DFT results

HSE predicts that Sr$_2$Y$_2$O$_5$ [C2/m] has a mean distance from the Y site to its 5 nearest neighbours of 2.274 Å.